Computed values

a-In-Zn-O (cation ratio In:Zn = 1:2), O atom (bonded to 3 In and 1 Zn; 3.17 Å from the defect) at an O vacancy (charge 0; the missing O was bonded to 2 In and 2 Zn; nearest metals In at 1.5 Å, Zn at 1.9 Å, Zn at 2.4 Å, In at 2.5 Å and Zn at 2.9 Å) / r2SCAN (remark: not checked against measurements; a learned potential made the glass; includes a lasting rearrangement of the glass; with the core hole its sign may differ) / initial-state O 1s binding-energy shift (relative to its element's mean in the defect-free film): -0.39 eV / initial-state O 1s binding-energy shift (relative to the same atom without the defect): 0.15 eV
NH$_{2}$/NH-terminated β-Si$_{3}$N$_{4}$(0001) (6.0 NH$_{2}$/nm², 6.0 NH/nm²), etch step (*N)SiF3 + HCl(g) + NH3(g) → *NH + NH3(g) + SiClF3(g) (HCl breaking the last Si-N back bond, with NH3 as the proton's relay; once the site has reacted with 2 HF), periodic slab with a lateral area of 1.50 nm² / r²SCAN+rVV10 (remark: not checked against measurements; a proton is already shared or passed in the adsorbed state) / co-adsorption energy of both molecules before reaction (negative if bound): -1.76 eV
ZrSiO4 (I41/amd), Ce on Zr's site / r2SCAN / distance from the Ce atom to its nearest neighbour, O (charge -1): 2.29 Å / displacement of the Ce atom from the lattice site (charge -1): 0.01 Å
reaction ScCp3* → ScCp2* + (Cp)* on Al/Sc-terminated Al3Sc(111) precovered with 3.4 C2H5 per nm², simulation cell of 2.03 nm² in the surface plane / harmonic transition-state theory on rev-vdW-DF2 (remark: this method missed its lab check on clean surfaces' barriers; the layer rearranges into a higher form than its reference, and a lower one may exist; only an estimate, as no saddle converged; may be too fast, as any rise to the separated fragments isn't counted) / log10 of the forward rate constant in s⁻¹ (200 °C): 11.1 / log10 of the forward rate constant in s⁻¹ (300 °C): 11.2 / log10 of the forward rate constant in s⁻¹ (400 °C): 11.2
a-In-Ga-O (cation ratio In:Ga = 2:1), O atom (of those within 4 Å) whose 1s level changes most at an O vacancy (charge +2) / LAK with a full core hole on r²SCAN geometries (remark: such values missed their lab check; a learned potential made the glass; some sites aren't minima in HSE06; some sites include a lasting rearrangement of the glass) / scatter (1σ) of the shift of the centroid of the O K-edge absorption (over 35 sites): 0.32 eV / shift of the centroid of the O K-edge absorption (relative to the same atom without the defect, mean over the 11 sites where it's bonded to 2 In and 1 Ga): -0.12 eV / shift of the centroid of the O K-edge absorption (relative to the same atom without the defect, mean over the 7 sites where it's bonded to 2 In and 2 Ga): -0.14 eV / shift of the centroid of the O K-edge absorption (relative to the same atom without the defect, mean over the 5 sites where it's bonded to 3 In): -0.05 eV / shift of the centroid of the O K-edge absorption (relative to the same atom without the defect, mean over the 6 sites where it's bonded to 3 In and 1 Ga): -0.34 eV / shift of the centroid of the O K-edge absorption (relative to the same atom without the defect, mean over the 4 sites where it's bonded to 1 In and 2 Ga): 0.10 eV
a-In–Ga–Zn–O with cation ratio In:Ga:Zn = 2:1:3, O atom (bonded to 2 In and 2 Zn; 2.57 Å from the defect) at interstitial H (charge -1; as H on metal; nearest metals Zn at 1.7 Å, Zn at 1.7 Å, Zn at 2.5 Å, Zn at 2.7 Å and In at 3.0 Å) / LAK on r²SCAN geometries (remark: such values missed their lab check; a learned potential made the glass; usually not the lowest form at this charge; includes a lasting rearrangement of the glass) / quadrupole coupling C_Q of ¹⁷O: 2.81 MHz
S_O near the a-Al$_{2}$O$_{3}$/monolayer MoS$_{2}$ interface, within a-Al$_{2}$O$_{3}$, 3.6 Å beyond interface 1, first shell of 3 Al / TASK (remark: one site in one model; includes a wider rearrangement of the stack; not converged with the cell's size; the same calculation in HSE06 missed its lab check) / transition level above valence band of monolayer MoS2 (+2/0): 0.45 eV
a-Ga-Zn-O (cation ratio Ga:Zn = 5:1), H atom (neighbours Ga at 1.54 Å (which has 3 O); nearest O at 2.56 and 2.71 Å) at interstitial H (charge -1; as H on metal; nearest metals Ga at 1.5 Å, Ga at 2.7 Å, Ga at 2.8 Å, Ga at 3.2 Å and Zn at 3.4 Å) / r2SCAN (remark: such values missed their lab check, which had only other elements; a learned potential made the glass; usually not the lowest form at this charge) / quadrupole coupling C_Q of ²H: 0.079 MHz / field-gradient asymmetry η: 0.02
Zn$_{2}$SnO$_{4}$ (P$_{4122}$), with 3.12% of O replaced by H (1.5 × 10^21 cm^-3), dopants neutral and periodically repeated, neighbours 3 Zn and 1 Sn, cell held at the undoped r2SCAN lattice, Wyckoff site symmetry 1, SOC off / r2SCAN (remark: the same calculation in HSE06 missed its lab check) / optical effective mass along c (undoped host with as many electrons in rigid bands): 0.465 m_e / optical effective mass perpendicular to c (undoped host with as many electrons in rigid bands): 0.474 m_e
cubic Y2O3 (Ia-3), F on O's site next to Si on Y's site, charge +2, on the Y site with 6 O at 2.25 to 2.33 Å, atom: F with 3 Y at 2.25 to 2.30 Å and 3 O at 2.75 to 2.81 Å, part of the defect / r2SCAN / Bader charge of F (ground state): -0.84 e
carbon-doped oxide (SiCOH) with one CH3 for every three Si (amorphous Si$_{30}$C$_{10}$O$_{55}$H$_{30}$ model), reaction Si-CH3 + HBr → Si-Br + CH4 of one molecule with one Si-CH3 bond, for one representative 1.83 Å Si–C bond, attacked Si coordinated by 3 O and 1 C, leaving C by 3 H and 1 Si, at 110°, 111° and 111° to the breaking bond / rev-vdW-DF2 on r²SCAN+rVV10 geometries (remark: not checked against measurements; the glass is a bond-switching model) / energy of the molecule beside the bond before it reacts (relative to the free gas and the empty glass): -0.10 eV
reaction EtCpH* → (EtCp)* + H* on Si-terminated NiSi2(111) precovered with 13.0 Si per nm², 1.15 nm² cell, EtCpH: 1-ethylcyclopentadiene / harmonic transition-state theory on RPBE//rev-vdW-DF2 (remark: the surface itself rearranges; the layer rearranges into a higher form than its reference, and a lower one may exist; the barrier may be too high, as the path starts above the reactants' lowest state) / log10 of the backward rate constant in s⁻¹ (300 °C, per site at unit coverages): 7.0
an extra Mo atom in amorphous Ta3N5, charge +4, Fermi level at mid-gap, mean over cells' lowest sites / PBEsol on r²SCAN geometries (remark: not checked against measurements; a learned potential made the glass) / solution energy (against bulk Mo): -2.56 eV / solution energy (against a free Mo atom): -9.68 eV
free-standing (111) slab of polar orthorhombic (Pca21) ZrO$_{2}$ with 6 cation layers, P$_{s}$ ∥ c, OH⁻-covered positive face and H⁺-covered negative face (1 each), 2 Gd on Zr and 1 V_O per 46 Å² cell, dopants in the surface cation layer under the OH⁻ / r²SCAN+rVV10 (remark: this method missed its lab check; includes a lasting rearrangement of the host; the doped film is only metastable with the dopants in the middle) / segregation energy from the film's middle (negative if favorable): -1.051 eV per Gd
pristine Ta(110), C atom (bonded to 3 H and C) of intact adsorbed acetic acid, surface coverage 0.81 nm⁻² / r²SCAN on r²SCAN+rVV10 geometries (remark: at best metastable, as a reacted form is lower) / Bader charge of C (ground state): 0.01 e / Bader charge of C (with the core hole, counting its charge): -1.14 e / adsorbate's gain of Bader electrons with the core hole (which overstates the charge transfer): 0.47
dissociation of adsorbed MoO$_{2}$F$_{2}$ into adsorbed MoOF$_{2}$ and O on CO-precovered Mo(110) (10.7 CO per nm²), simulation cell of 1.12 nm² in the surface plane / harmonic transition-state theory on optB88-vdW//rev-vdW-DF2 (remark: the same calculation in rev-vdW-DF2 missed its lab check on clean surfaces' barriers; the layer rearranges into a higher form than its reference, and a lower one may exist; may be too fast, as any rise to the separated fragments isn't counted) / log10 of the forward rate constant in s⁻¹ (200 °C): 0.8 / log10 of the forward rate constant in s⁻¹ (300 °C): 2.8 / log10 of the forward rate constant in s⁻¹ (400 °C): 4.3
aqueous-phase rupture of the Si–O linkage in Si(OSiH$_{3}$)$_{2}$(OH)-OH, a cluster mimicking SiO$_{2}$, by HF$_{2}$⁻ in the presence of NH$_{4}$⁺, 3 extra explicit H2O, [preassociated etchant] = 1 M, associative mechanism / PBE0-D3(BJ)/SMD//B3LYP-D4 (remark: this method missed its lab check) / Gibbs energy of the third transition state relative to the separated reactants (Si-O breaks, 25 °C): 39.4 kJ/mol / Gibbs energy of the product complex relative to the separated reactants (25 °C): 10.1 kJ/mol
isolated Ir adatom on monolayer WS$_{2}$ under 3% biaxial tensile strain / HSE06+D3(BJ)//r²SCAN+rVV10 (remark: the same calculation in r2SCAN+rVV10 missed its lab check on metal adatoms) / adsorption energy from the free atom (negative if bound): -2.894 eV
H adsorbed on clean Au(100), coverage 17.8 nm⁻², lateral cell area of 1.34 nm² / rev-vdW-DF2//r²SCAN+rVV10 (remark: a rebuilt layer, which a real surface needn't reach; r2SCAN+rVV10 missed its lab check on level shifts) / work function: 5.03 eV / change in work function from the unmodified surface: -0.27 eV
a shorted capacitor of tetragonal (P4mm) BaTiO3 (001) between Pt(001) electrodes, 17 cation planes thick, ending in TiO2, fcc Pt strained to fit the film, abrupt single-domain model, with Hf in place of all the outermost cations at its top interface, polarized toward the top interface, reached by spontaneous reversal from the opposite polarity / LDA on r²SCAN+rVV10 geometries (remark: the same calculation in HSE06 missed its lab check; a band edge may be pinned at the Fermi level) / electron barrier (interface that the polarization points away from): 0.25 eV / electron barrier (interface that the polarization points toward): 0.32 eV / hole barrier (interface that the polarization points away from): 1.53 eV / hole barrier (interface that the polarization points toward): 1.46 eV
NH$_{2}$ on the (001) face of fluorinated monoclinic ZrO$_{2}$ with 7.5 bridging F/nm², associative (non-dissociative) adsorption at 0.93 nm⁻² / rev-vdW-DF2//r²SCAN+rVV10 (remark: not checked against measurements) / adsorption energy (negative if bound): -1.16 eV
entrance-channel complex of the gas-phase BBr$_{3}$ + CH$_{3}$SH → BBr$_{2}$SCH$_{3}$ + HBr protolysis, spin singlet / PBE0-D3(BJ)//ωB97X-D3(BJ) (remark: not checked against measurements) / enthalpy at 298 K relative to the separated reactants: -58.3 kJ/mol
GaAlSb$_{2}$ (P$\bar{4}$m2), Ca atom occupying a Ga lattice site, chemically ordered alloy / r²SCAN+rVV10 with HSE06 band edges + a hydrogenic model with r²SCAN's band mass (remark: spin-orbit coupling matters here, and is left out; this method missed its lab check) / transition level above valence band (0/-1): 0.02 eV / transition level below conduction band (0/-1): 1.07 eV
hydroxylated α-Al$_{2}$O$_{3}$(1$\bar{1}$02) surface with 4.1 terminal and 4.1 bridging OH groups per nm², C atom (bonded to 3 H and C) of intact adsorbed EtSH, surface coverage 0.82 nm⁻² / r²SCAN ΔSCF on r²SCAN+rVV10 geometries (remark: its lab check passed, but had no case like this; at best metastable, as a reacted form is lower) / core-level C 1s binding energy (from the vacuum level of the adsorbate-free surface, calibrated to one measured line): 290.15 eV
alpha-quartz GeO2 (P3121), Br migration by the interstitial mechanism, path: the lowest for long-range travel along one line, charge -1 / r2SCAN (remark: a rival form or path lies close; not checked against measurements) / migration barrier at a hydrostatic volume change of -1.5%: 0.238 eV / migration barrier at a hydrostatic volume change of +1.5%: 0.164 eV / migration barrier at -2% biaxial strain in the (001) plane: 0.315 eV / migration barrier at +2% biaxial strain in the (001) plane: 0.109 eV / migration barrier at -1% strain under uniaxial stress along [100] in the most favourable orientation: 0.216 eV / migration barrier at +1% strain under uniaxial stress along [100] in the most favourable orientation: 0.171 eV
the reaction Al(C2H5)2* + CuCl* → Al(C2H5)2Cl* + Cu* on Al/Cu-terminated θ-CuAl2(101) / optB88-vdW//rev-vdW-DF2 (remark: the same calculation in rev-vdW-DF2 missed its lab check; the saddle is only one stage's, and another may be higher; DFT didn't follow the whole path; the top lies below the separated reactants or products) / activation barrier from the separately adsorbed reactants: -0.01 eV
pristine MgO(100), ordered monolayer of the alcohol C18H38O (R-OH → RO* + H*, R = octadecyl, H* on a surface anion), molecules packed at 3.79 per nm², 1 to a cell / r²SCAN+rVV10 on rev-vdW-DF2 geometries (remark: this kind of calculation missed its lab check; such changes were mostly too negative; protons moved, so the layer isn't quite the equation's product) / change in work function on coating (the step in the vacuum level, with no band bending): -0.46 eV
solid Re(C10H15)(CO)3 (C10H15 has SMILES CC1=C(C)CC(C)=C(C)[CH-]1), molecular solid in P21/c, primitive cell of 4 formula units, assumed to pack like the corresponding manganese compound / rev-vdW-DF2 / mean Re-C bond length: 2.182 Å / shortest intermolecular O-H contact: 2.48 Å / shortest intermolecular C-C contact: 3.36 Å / shortest intermolecular O-C contact: 3.13 Å / shortest intermolecular Re-C contact: 4.35 Å
amorphous SiO$_{2}$ surface with 1.4 free OH/nm², etch step (*O)2SiF2 + HF(g) → (*O)SiF3 + *OH (HF breaking the Si-O back bond; once the site has reacted with 1 HF), at the silicon atom that originally has 1.58 and 1.58 Å Si-F bonds and 1.59 and 1.61 Å Si-O bonds, losing the 1.59 Å bond, 1.45 nm² per cell / r²SCAN+rVV10 (remark: this method missed its lab check on barriers; one patch of a glass that a learned potential made; one site of one small amorphous model; the surface is metastable, as it has a lower form) / activation barrier (from the adsorbed state): 0.99 eV / transition-state energy (relative to the separated reactants): 0.43 eV / overall barrier (largest rise from any state to a later one): 0.99 eV
elementary step RuOF$_{4}$* → RuOF$_{3}$* + F* on Zn-covered Ru(0001) with 15.7 preadsorbed Zn atoms per nm², simulation cell of 1.02 nm² in the surface plane / harmonic transition-state theory on rev-vdW-DF2 (remark: this method missed its lab check on clean surfaces' barriers; the barrier may be far too high, as the path may not begin at the reactant's lowest pose; may be too fast, as any rise to the separated fragments isn't counted) / log10 of the reaction probability per collision from the gas (300 °C): 0.0
reaction AlH3(N(CH3)3)* → AlH2(N(CH3)3)* + H* on Al-terminated Al3Ti(110) precovered with 10.0 Cl per nm², simulation cell of 1.4 nm² in the surface plane / optB88-vdW//rev-vdW-DF2 (remark: the same calculation in rev-vdW-DF2 missed its lab check on clean surfaces' barriers; the surface itself rearranges; an adsorbed state may be short-lived; it may split as it lands; the layer has a lower arrangement that the search missed; the layer rearranges into a higher form than its reference, and a lower one may exist; may include a further rebuilding of the surface; no saddle, and the path may rise further) / energy of the proposed path's top above the adsorbed reactant: 0.75 eV
clean CoSi$_{2}$(111) surface with Si–Co–Si trilayer termination, Cl atom (bonded to Si and Co of the surface) of reacted PCl3 (split into P (on Co and Si), 2 × Cl (on Si) and Cl (on Co and Si)), surface coverage 0.91 nm⁻² / RPBE ΔSCF on r²SCAN+rVV10 geometries (remark: not checked against measurements; other products may be lower) / core-level Cl 2p3/2 binding-energy shift (relative to Cl bonded to P in gaseous PCl3, after adding the adsorbate-free surface's work function): -2.09 eV